A neutral native titanium interstitial (Tiᵢ) in hexagonal Ti₅Co₃ (P6₃/mcm, No. 193) (in the cobalt-rich limit, using a cell of 32 atoms) was studied in BLYP (remark: doubtful: it includes the strain energy of another functional's geometry), where its defect formation energy equals 2.79 eV. Within DFT-HSE06, a hafnium atom occupying an aluminum lattice site (Hf_Al) (site 2 of 2) in D022 VAl₃ (1-in-27 replacement) is found to have a DOS within ~0.4 eV of EF of 0.146 states/eV per atom. orthorhombic Nb₅B₂P (Fmmm, No. 69) was studied in r2SCAN-L, where its DOS within ~0.4 eV of EF equals 0.287 states/eV per atom. Within r2SCAN+SOC, monoclinic Sc₆Te₅ (C2/m, No. 12) is found to have a V/N of 25.9 Å³/atom. Within DD-r2SCANH, a mercury atom occupying a cadmium lattice site (Hg_Cd) (site 4 of 4) in monoclinic Cd₄Zn₄SSe₇ (Pm, No. 6) (1-in-8 replacement) is found to have a calculated widest DOS gap near the Fermi level EF of 2.087 eV and a calculated energy separation between the highest filled and lowest empty states of 2.087 eV. Pb substituting for Ga (next to 6 Ga and 6 Ta) in Ta3MoGa2C2 (P3m1) (1 in 8) was studied in r2SCAN+SOC, where its DOS within ~0.4 eV of EF equals 0.411 states/eV per atom. A sheet of Hf3TiTe8 (R-3m) (3 layers) was studied in vdW-DF3-opt2, where its vacuum work function equals 5.07 eV. RhSeI (P21/m) was studied in SG4 (remark: doubtful), where its directionally averaged hole effective mass (harmonic mean) equals 0.500 m_0. Neutral yttrium on the palladium site (Y_Pd) in hexagonal Y₃Pd₃Ag₂ (P6₃/mcm, No. 193) (32-atom host supercell, chemical potentials taken from the elemental phases) was studied in SevenNet-l3i5 (machine-learned potential), where its defect formation energy equals 2.56 eV. Within rSCAN, the (10-10) surface of PbSnSSe (R-3m) (4.8 Å film) (remark: doubtful: it includes the strain energy of another functional's geometry) is found to have a surface energy of 0.22 J/m^2. A neutral Ti vacancy (site 3 of 3) in Ti5Ga2N3 (R-3m) (40-atom cell) was studied in DFT-r2SCAN, where its average outward displacement of the defect's nearest neighbors equals 0.053 Å and its displacement d_max of the most displaced host atom equals 0.087 Å. Neutral cadmium on the mercury site (Cd_Hg) (site 2 of 2) in rhombohedral Cd₂HgSe₃ (R3, No. 146) (24-atom host supercell, chemical potentials taken from the elemental phases) was studied in SCAN+rVV10 (remark: doubtful: it includes the strain energy of another functional's geometry), where its defect formation energy equals -1.01 eV.